First-principles data

Q: What does r2SCAN meta-GGA give for HfSnGe<sub>2</sub>O<sub>8</sub> (Cmm2, #35)?
A: The softest optical mode frequency at q = 0 (negative if unstable) is 93.95 1/cm, the Tr(κ<sub>L</sub>)/3 at room temperature is 15.02 W m-1 K-1 and the directionally averaged lattice thermal conductivity at room temperature without isotope scattering is 15.28 W m-1 K-1.

Q: What does vdW-DF3-opt2 give for Zr3STe5 (P3m1)?
A: The calculated band gap is 0.00 eV.

Q: What does GGA-PBEsol give for Co<sub>4</sub>SiGe (Imma, #74)?
A: The crystal density is 8.150 g/cc, the average nearest-neighbor distance is 2.278 Å, the a-axis lattice constant is 4.874 Å, the b is 4.879 Å, the length of lattice vector c is 11.53 Å and the mean distance between the Co site and its first-shell neighbors is 2.438 Å.

Q: What does GFN1-xTB (tight binding) give for GaAl<sub>4</sub>PAs<sub>4</sub> (Imm2, #44) (remark: without LO-TO splitting)?
A: The highest optical phonon frequency at Γ is 408 1/cm.